Calculated properties

compound & symmetry & system & method & remark & result \\
\hline
gaseous Hf(N(CH3)2)2CpI & - & - & ωB97X-D3(BJ) & - & electric dipole magnitude 3.75 D \\
interstitially incorporated Hf in amorphous HfO2 & - & charge state +4, averaged over cells & DD-PBE0 on r2SCAN geometries & not checked against measurements; a learned potential made the glass; a lower path may be missing; the glass settles at the lowest site, which raises the barrier & migration barrier over 10 Å from the lowest-energy site 5.18 eV \\
amorphous Ga2O3 & - & O atom (bonded to 3 Ga; 3.96 Å from the defect) at an O vacancy (charge +2; the missing O was bonded to 3 Ga; nearest metals Ga at 2.0 Å, Ga at 2.2 Å, Ga at 2.6 Å, Ga at 3.1 Å and Ga at 3.4 Å) & r²SCAN & not checked against measurements; a learned potential made the glass; without the cell's charged background, about 0.2 eV higher per unit of positive charge; with the core hole its sign may differ & initial-state O 1s core-level shift (CLS) from the mean O binding energy in the defect-free film 0.34 eV; initial-state ΔBE(O 1s) vs. the same atom without the defect -0.04 eV \\
a-InGaZnO4 surface at a coverage of 6.9 OH/nm² & - & band of the O-H stretch of weakly hydrogen-bonded OH bonded to Ga and In (one mode per cell) at the reacting site before the step O-H* + O-SiH3* → (O)2SiH2* + H2 (earlier: SiH3(NiPr2) binds at O-H and loses NiPr2 as HNiPr2), A_cell = 1.2 nm² & r2SCAN+rVV10 & such values missed their lab check in r2SCAN+rVV10; one small patch, and a learned potential made the glass; rough for a hydrogen-bonded group & band position with Morse anharmonic correction 3468 cm^-1 \\
a-In–Ga–Zn–O with cation ratio In:Ga:Zn = 1:4:1 & - & Ga atom (bonded to 4 O; 2.60 Å from the defect) at interstitial H (charge +1; as a hydroxyl; nearest metals Ga at 2.3 Å, In at 2.5 Å, In at 2.5 Å, Ga at 2.6 Å and Ga at 2.8 Å) & r²SCAN & such values missed their lab check; a learned potential made the glass & gallium-71 quadrupolar coupling C_Q -8.5 MHz; EFG tensor asymmetry 0.56 \\
reaction Hf(cyclo[C(CH2)CHCHCHCH])* → Hf* + cyclo[C(CH2)CHCHCHCH]* on Si-terminated HfSi(210) (axes b < c < a) & - & - & r2SCAN+rVV10//rev-vdW-DF2 & this method puts whole depositions too far uphill & ΔE of reaction with adsorbates at infinite separation 2.10 eV \\
In2O3 (amorphous) & - & reaction In-O + H2 → In-H + H-O of one molecule with one In-O bond, at one representative 2.23 Å In–O bond, attacked In coordinated by 6 O, leaving O by 4 In at 101°, 103° and 114° to that bond & PBE0-D3(BJ) on r2SCAN+rVV10 geometries & the same calculation in r2SCAN+rVV10 missed its lab check on reaction energies; a learned potential made the glass; other bonds change too; the search is unsure in glasses with a metal; reducing the cations instead may be far more favourable & Δ_rE relative to the infinitely separated molecule and glass, negative if exoergic 0.81 eV \\
nitrided SiO2 on the (0001) and (000-1) faces of 4H-SiC & - & O vacancy (charge +2; 3.9 Å into the amorphous SiO2 from the interface at the Si face (0001) of 4H-SiC; nearest its centre are O at 2.3 Å, Si at 2.3 Å and Si at 2.5 Å) in a stack & PBEsol on HSE06 geometries & atoms' shifts narrowly missed their lab check; one small model of the interface & defect-induced initial-state O 1s core-level shift for one atom 2.3 Å from the defect center 1.60 eV; defect-induced initial-state Si 2p core-level shift for one atom 2.3 Å from the defect center 2.48 eV; defect-induced initial-state Si 2p core-level shift for one atom 2.5 Å from the defect center 1.47 eV; defect-induced initial-state O 1s core-level shift for one atom 2.6 Å from the defect center 2.46 eV; defect-induced O 1s BE shift without final-state effects (one atom 2.8 Å from the defect center, lower signed value of the 2 site types there) 1.66 eV; initial-state O 1s core-level shift (CLS) in binding energy due to the defect for a single atom at 2.8 Å from its centre (higher in value of 2 inequivalent sites there) 2.48 eV \\
a-In–Ga–Zn–O with cation ratio In:Ga:Zn = 4:1:1 & - & O atom (bonded to 2 In and 1 Ga; 3.08 Å from the defect) at an O vacancy holding one H (charge +1; as H on metal; the missing O was bonded to 3 In; nearest metals In at 2.1 Å, In at 2.3 Å, In at 2.5 Å, In at 3.1 Å and In at 3.2 Å) & r²SCAN & not checked against measurements; a learned potential made the glass; without the cell's charged background, about 0.2 eV higher per unit of positive charge; with the core hole its sign may differ & initial-state O 1s core-level shift (CLS) from the mean O binding energy in the defect-free film 0.00 eV; initial-state ΔBE(O 1s) vs. the same atom without the defect 0.18 eV \\
intermediate in the aqueous cleavage of the Si-O bond of Si(CH3)(OH)2-OH (a cluster model of a low-k organosilicate) by water (helped by H3PO4) & - & 3 further explicit waters, etchant at 1 mol/L, associative path; at this point: adduct & B3LYP-D4/C-PCM & - & interatomic distance r(Si-O) for the bond to the departing group 1.956 Å \\
surface reaction CH3CH2I_ads → CH2CH2I_ads + H_ads on Ru(0001) with 2.9 × 10¹⁴ cm⁻² of preadsorbed PF3 & - & lateral cell area: 1.02 nm² & rev-vdW-DF2 & this method missed its lab check on clean surfaces' barriers & E_TS − E_IS, with the adsorbed reactant as initial state 0.89 eV \\
Ge4Se3S & P-1 & Na atom occupying a Ge lattice site, at the 2i position of the ordered alloy, a site surrounded by 1 S and 2 Se atoms at 2.53 Å on average & HSE & - & r_min(Na–S), charge state q = -1 2.80 Å; Na dopant offset from the lattice site at q = -1 0.33 Å \\
transition state of the gas-phase addition Nb((CH3)3CN)(N(CH3)2)3 + BH3 → NbH(BH2NC(CH3)3)(N(CH3)2)3 & - & 2-step reaction in the singlet state, step 2 & ωB97X-D3(BJ) & - & absolute frequency of the imaginary mode 159 cm^-1; internuclear distance R(Nb–B) of the additional bond between the two reactant fragments 2.45 Å; Mayer bond order of the additional Nb–B bond between the two reactants 0.29; internuclear distance R(Nb–H) of the additional bond between the two reactant fragments 2.30 Å; Mayer bond order of the additional Nb–H bond between the two reactants 0.15; net Hirshfeld charge on the first reactant moiety 0.16 e \\
sapphire (aluminum oxide) & - & Ca atom occupying an Al lattice site next to a C atom occupying an Al lattice site, charge +1, spin 1/2, about C1 symmetry, nucleus: Al with 6 O at 1.83 to 1.97 Å, 1.83 Å from the atom with the most spin & HSE & a lower, rearranged state exists & ²⁷Al nuclear quadrupole coupling constant (NQCC) -5.94 MHz; asymmetry parameter of the electric-field-gradient (EFG) tensor 0.41; Voronoi spin population of the atom -0.007 electrons; atomic s spin population ρ_s (PAW sphere) -0.003 electrons; site-projected net spin of p character (PAW sphere) -0.005 electrons; integrated d spin density inside the atomic PAW sphere -0.001 electrons \\
HZO & Pc & Fe atom occupying a Hf lattice site, spin state with total moment 6 μB for defect charge 0 and 5 μB for defect charge -1 & r2SCAN + one-dimensional multiphonon theory with HSE06 coupling & the same atoms are lower as another defect; the spin is unsure; the host also self-traps holes; from an extrapolated curve; near or past the s-wave limit, so it only shows fast capture; such values missed their lab check badly, and real capture can be far faster & direct multiphonon hole capture cross-section at 300 K, charge state -1 8.7e-15 cm² \\
a-In-Ga-O (cation ratio In:Ga = 1:5) & - & O atom (neighbours Ga at 1.88 Å (which has 4 O), Ga at 1.90 Å (4 O), Ga at 1.93 Å (4 O); 3.81 Å from the defect) at an O vacancy (charge +2; the missing O was bonded to 3 Ga; nearest metals Ga at 1.7 Å, Ga at 2.1 Å, Ga at 2.2 Å, Ga at 2.5 Å and Ga at 3.3 Å) & HSE06 on r2SCAN geometries & such values missed their lab check; a learned potential made the glass & nuclear quadrupole coupling constant C_Q of ¹⁷O 4.73 MHz; EFG tensor asymmetry 0.33 \\
4H-SiC & P63mc & Ir on Si's site, 4H polytype, charge +1, on the Si site with 4 C at 1.88 to 1.89 Å & r²SCAN & - & average partial charge from Bader analysis of 4 carbon atoms 2.0 Å away from the defect center -2.07 e; average partial charge from Bader analysis of 10 silicon atoms 3.1 Å away from the defect center 2.73 e; Bader effective charge of an individual C atom at a distance of 3.1 Å from the defect center -2.70 e; average partial charge from Bader analysis of 3 carbon atoms 3.6 Å away from the defect center -2.73 e \\
gaseous Co(CO)3 & - & name: tricarbonylcobalt & binary-encounter-Bethe (BEB) theory on G0W0 levels//ωB97X-D3(BJ) & not checked against measurements & total ionization cross section at an incident electron energy of 50 eV 11.3 Å²; total ionization cross section at an incident electron energy of 70 eV 12.7 Å²; total ionization cross section at an incident electron energy of 100 eV 13.2 Å²; total ionization cross section at an incident electron energy of 200 eV 11.8 Å²; total ionization cross section at an incident electron energy of 500 eV 7.73 Å²; total ionization cross section at an incident electron energy of 1000 eV 4.92 Å² \\
a-In-Zn-O (cation ratio In:Zn = 1:2) & - & O atom (bonded to 2 In and 2 Zn; to 2 In and 3 Zn without the defect; 3.31 Å from the defect) at an O vacancy with one H 2.4 Å away (charge -1; as H on metal; the missing O was bonded to 2 In and 2 Zn; the metals nearest to the vacant site are In at 1.8 Å, Zn at 2.2 Å, In at 2.4 Å, Zn at 2.4 Å and Zn at 3.5 Å) & r²SCAN & not checked against measurements; a learned potential made the glass; it may ionize in a larger cell; metals trap two of the electrons, and in HSE06 such forms are almost never as stable as charge +1; without the cell's charged background, about 0.2 eV higher per unit of positive charge; with the core hole its sign may differ & initial-state O 1s core-level shift (CLS) from the mean O binding energy in the defect-free film -0.63 eV; initial-state ΔBE(O 1s) vs. the same atom without the defect -0.01 eV \\
one H atom captured in an O vacancy in a-InSnZnO_x (In:Sn:Zn = 1:1:1) & - & Fermi energy set to the CBM, with respect to ½O2 and ½H2 & HSE06 (relaxed in HSE06) & a learned potential made the glass; not checked against measurements & standard deviation of the formation energy over sites, charge state +1 0.25 eV \\
a-Ga-Zn-O (cation ratio Ga:Zn = 1:5) & - & O atom (bonded to 4 Zn; to 5 Zn without the defect; 3.06 Å from the defect) at interstitial H (charge -1; as a hydroxyl; nearest metals Zn at 2.5 Å, Zn at 2.6 Å, Zn at 2.7 Å, Zn at 2.8 Å and Zn at 2.9 Å) & HSE06 on r2SCAN geometries & such values missed their lab check; a learned potential made the glass; metals trap two of the electrons, and in HSE06 such forms are almost never as stable as charge +1; includes a lasting rearrangement of the glass & nuclear quadrupole coupling constant C_Q of ¹⁷O -2.26 MHz \\
gaseous RhF2Cl & - & name: chlorodifluororhodium & G0W0@ωB97X-D3(BJ)//ωB97X-D3(BJ) & not checked against measurements & ionisation energy of occupied level 7, counted from the highest, degenerate levels grouped 12.5 eV; ionisation energy of occupied level 8, counted from the highest, degenerate levels grouped 13.2 eV; ionisation energy of occupied level 9, counted from the highest, degenerate levels grouped 13.4 eV; ionisation energy of occupied level 10, counted from the highest, degenerate levels grouped 13.9 eV; ionisation energy of occupied level 11, counted from the highest, degenerate levels grouped 14.4 eV; ionisation energy of occupied level 12, counted from the highest, degenerate levels grouped 14.7 eV \\
Ru(0001)/w-Al0.67Sc0.33N(0001)/Ru(0001) junction in short circuit & - & monodomain film with 10 cation planes and abrupt contacts, chemically ordered with the minority cation in zigzag chains, lattice mismatch taken up by straining the hcp Ru & HSE06 band edges on the r2SCAN+rVV10 line-up & this method missed its lab check & n-type Schottky barrier with polarisation pointing away from the interface 1.77 eV; electron Schottky barrier height with polarization pointing toward the interface 2.09 eV; hole SBH at the interface on the tail side of the polarization vector 2.47 eV; hole barrier height for polarization directed toward the interface 2.15 eV \\
Si(OH)3-C6H5 cluster (modelling a low-k film, as deposited or after a plasma) undergoing Si-C bond cleavage by HF2⁻ in water & - & with 3 extra explicit water molecules and 1 M etchant, via an associative route & ωB97M-V/C-PCM//B3LYP-D4 & this method missed its lab check; the change with temperature is unreliable & log10 of the reaction rate per bond in 1/s from the Eyring equation at 80 °C with 1 M etchant -7.5 \\
hydroxylated monoclinic HfO2(001) surface bearing 7.6 bridging OH per nm² & - & reaction O-AlMe2* + H2O → O-AlMe(OH)* + CH4 (co-reactant's ligand exchange; following O-H* + AlMe3 → O-AlMe2* + CH4; the grafted Al is bonded to two O and one OH of the surface), lateral cell size 1.06 nm² & transition-state theory on r2SCAN+rVV10 & this method missed its lab check on barriers; the barrier may be largely the molecule's release from another site & lg(r/s⁻¹) per vacant site for reaction from the gas phase at 200 °C and 1 Torr 1.8; lg(r/s⁻¹) per vacant site for reaction from the gas phase at 300 °C and 1 Torr 1.8; lg(r/s⁻¹) per vacant site for reaction from the gas phase at 400 °C and 1 Torr 1.8; log10 k for the surface reaction of the adsorbed reactant (k in s⁻¹, 100 °C) -0.8; log10 k for the surface reaction of the adsorbed reactant (k in s⁻¹, 200 °C) 2.1; log10 k for the surface reaction of the adsorbed reactant (k in s⁻¹, 300 °C) 4.0 \\
cleavage of the Si–O bond in the Zr silicate model cluster SiF3-OZr(OH)3 by aqueous HF in the presence of H3O⁺ & - & extra explicit H2O: 3, etchant: 1 mol/L, preassociated, mechanism: associative & ωB97M-V/SMD//B3LYP-D4 & this method missed its lab check; the metal has fewer neighbors than in many solids, so may react far more easily than its film; the metal may hold too few waters; forms with a further bridge, which can be much lower, were left out & free energy of activation ΔG_act (25 °C, max. rise from reactants or any prior minimum) 36.7 kJ/mol; log10 k (Eyring, per bond, k in s⁻¹, 25 °C, 1 M preassociated etchant) 6.4 \\
Ce-substituted Pbca ZrO2 (antipolar orthorhombic), Ce/(all cations) = 12.5% & - & on a (001) polar-phase template at -2% epitaxial strain, in its own energetically favored orientation, one Zr28Ce4O64 quasirandom configuration & HSE06 on r2SCAN+rVV10 geometries & not checked against measurements & theoretical band gap (counting any defect levels) 4.00 eV \\
zircon-type hafnium silicate & - & Si-on-Hf antisite defect next to a N atom occupying an O lattice site, charge -2, spin 1/2, about C1 symmetry, nucleus: N with 2 Si at 1.65 to 1.68 Å and 1 Hf at 2.15 Å, part of the defect, 1.68 Å from the atom with the most spin & r2SCAN on HSE06 geometries & in a test radical the isotropic part was over 25% off the all-electron value & ¹⁴N isotropic hyperfine coupling constant 24.3 MHz; axial part b of the ¹⁴N hyperfine interaction (A∥ = a_iso + 2b) 3.46 MHz \\
a free-standing (101) film of 6 cation layers cut from tetragonal (P42/nmc) Hf0.5Zr0.5O2 & - & indexed on a 3.6 × 3.6 × 5.2 Å cell, Hf and Zr in alternate planes, 1×2 cell, bare, doped with 2 Y for Hf and 1 O vacancy per 90 Å² cell, dopants in the outermost cation layer at the face with the lower vacuum level before doping & one-shot HSE06 on r2SCAN+rVV10 orbitals and geometries & not checked against measurements; the doped film is only metastable; the k-mesh can miss a band edge & vacuum level minus VBM at the face whose vacuum level was higher before doping 8.04 eV; ionisation energy at the face with the lower vacuum level before doping 7.62 eV; χ, face with the higher vacuum level pre-doping 2.21 eV; electron affinity of the surface that had the lower vacuum level before doping 1.79 eV; theoretical band gap (counting any surface states) 5.83 eV \\
beta-Si3N4 & P63/m & Tc on Si's site, net spin 1 μB at charge +2 and 2 μB at charge +1 & HISS & such barriers missed their lab check, and real ones can be far lower & E_b,p (classical, CC diagram, q = +1 before capture) 0.06 eV; Marcus-theory energy barrier to hole capture, initial charge +1 0.06 eV \\
A-lanthana & - & Zr atom occupying a La lattice site next to an Al atom occupying a La lattice site, charge 0, spin 1/2, about Cs symmetry, nucleus: La with 7 O at 2.40 to 2.65 Å, 4.01 Å from the atom with the most spin, mean of 2 alike & DD-PBE0 on HSE06 geometries & this charge is never the stable one & Voronoi spin population of the atom 0.004 electrons \\
PH2* → PH* + H* step on a θ-CuAl2(101) slab with mixed Al/Cu termination & - & - & optB88-vdW//rev-vdW-DF2 & the same calculation in rev-vdW-DF2 missed its lab check & E_TS − E_IS, with the adsorbed reactant as initial state 0.77 eV \\